DFT results

CaLa3Rh4O14 (R-3m) by r2SCAN → D_calc 6.48 g/cm³, E_compound − E_competing phases 19 meV atom⁻¹, cohesive energy Ec 5.54 eV per atom, density of states at the Fermi level 0.25 per eV per atom
Pt2VO6 (C2/m, No. 12) by r2SCAN+U → D_calc 9.01 g/cm³, E_compound − E_competing phases 28 meV atom⁻¹
barium triselenide (P-42_1m, No. 113) by r2SCAN+rVV10 → D_calc 5.51 g/cm³, E_compound − E_competing phases -43 meV atom⁻¹, cohesive energy Ec 3.85 eV per atom; vs expt.: density 5.52 g/cm³ (BaS3 type, X-ray powder diffraction)
ZnGaTiN3 (P2_1, No. 4) by r2SCAN → D_calc 5.29 g/cm³, E_compound − E_competing phases 19 meV atom⁻¹, cohesive energy Ec 4.80 eV per atom
trifluorosulfonium tetrafluoroborate (P2_13, No. 198) by r2SCAN+rVV10 → D_calc 2.44 g/cm³, E_compound − E_competing phases 19 meV atom⁻¹, cohesive energy Ec 4.10 eV per atom
Li2Pd2H3 (P4/mmm) by r2SCAN → D_calc 6.14 g/cm³, E_compound − E_competing phases 48 meV atom⁻¹, cohesive energy Ec 2.98 eV per atom, density of states at the Fermi level 0.16 per eV per atom
LiB6C8N6 (Pmm2) by optB86b-vdW → D_calc 2.33 g/cm³, E_compound − E_competing phases 22 meV atom⁻¹, density of states at the Fermi level 0.06 per eV per atom
NiGa2 (Fm-3m, No. 225) by PBEsol → D_calc 7.44 g/cm³, E_compound − E_competing phases 53 meV atom⁻¹, density of states at the Fermi level 0.41 per eV per atom
gallium antimonate (P2_1/c, No. 14) by r2SCAN → D_calc 6.54 g/cm³, E_compound − E_competing phases -100 meV atom⁻¹, cohesive energy Ec 4.59 eV per atom; vs expt.: GaSbO4 (tetragonal, P42/mnm): density 6.57 g/cm³
ordered Ga0.5Al0.5Sb (P-4m2, No. 115) by r2SCAN+rVV10 → D_calc 4.90 g/cm³, E_compound − E_competing phases 4 meV atom⁻¹, cohesive energy Ec 3.31 eV per atom
ordered Ga1.5Al0.5O3 (R3, No. 146) by r2SCAN → D_calc 5.88 g/cm³, E_compound − E_competing phases 18 meV atom⁻¹, cohesive energy Ec 5.26 eV per atom
BaGe2TeSe4 (I4_122, No. 98) by r2SCAN+rVV10 → D_calc 4.91 g/cm³, cohesive energy Ec 3.74 eV per atom
TiTaSbO6 (C2) by r2SCAN → D_calc 6.71 g/cm³, E_compound − E_competing phases 11 meV atom⁻¹, cohesive energy Ec 6.29 eV per atom
Cu4Ga3 (R3m, No. 160) by r2SCAN → D_calc 8.00 g/cm³, cohesive energy Ec 3.50 eV per atom, density of states at the Fermi level 0.265 per eV per atom
ScHf4Ag2B8 (P3m1, No. 156) by r2SCAN → D_calc 9.93 g/cm³, E_compound − E_competing phases 77 meV atom⁻¹, cohesive energy Ec 6.49 eV per atom, density of states at the Fermi level 0.22 per eV per atom
Ba6Fe4Ga2Si3O21 (P2, No. 3) by r2SCAN+U → D_calc 4.69 g/cm³, E_compound − E_competing phases 37 meV atom⁻¹
α-Y2Si2O7 (P-1) by r2SCAN → D_calc 4.37 g/cm³, E_compound − E_competing phases 7 meV atom⁻¹, cohesive energy Ec 6.90 eV per atom; vs expt.: density 4.18 g/cm³ (α, theoretical (X-ray) density)
HfTaCN (P-3m1, No. 164) by r2SCAN → D_calc 13.73 g/cm³, cohesive energy Ec 7.85 eV per atom, density of states at the Fermi level 0.16 per eV per atom
YSc4O (Cmcm, No. 63) by r2SCAN+rVV10 → D_calc 3.79 g/cm³, E_compound − E_competing phases 128 meV atom⁻¹, cohesive energy Ec 4.97 eV per atom, density of states at the Fermi level 0.89 per eV per atom
CdZnGa3As3S2 (Cm) by r2SCAN → D_calc 4.98 g/cm³, E_compound − E_competing phases 25 meV atom⁻¹, cohesive energy Ec 3.16 eV per atom
Th3P4-type trititanium tetranitride (I-43d, No. 220) by r2SCAN → D_calc 5.19 g/cm³, E_compound − E_competing phases 230 meV atom⁻¹, cohesive energy Ec 6.22 eV per atom
Ga5As5H5IBr4 (Pmn21) by r2SCAN+rVV10 → D_calc 4.19 g/cm³, E_compound − E_competing phases 20 meV atom⁻¹, cohesive energy Ec 2.88 eV per atom
InAl3Bi3As (R3m, No. 160) by r2SCAN → D_calc 6.00 g/cm³, E_compound − E_competing phases 69 meV atom⁻¹, cohesive energy Ec 2.97 eV per atom, density of states at the Fermi level 0.00 per eV per atom
CaInSe2 (Fd-3m, No. 227) by r2SCAN+rVV10 → D_calc 5.02 g/cm³, E_compound − E_competing phases 197 meV atom⁻¹, cohesive energy Ec 3.86 eV per atom, density of states at the Fermi level 0.58 per eV per atom